Calculated properties

scandium rhodium boride (ScRh3B) [Pm]
functional: DFT (r2SCAN)
formation energy: -0.72 eV/atom

Nb5NiAuAl intermetallic [Fmmm]
functional: DFT (r2SCAN)
formation energy: -0.19 eV/atom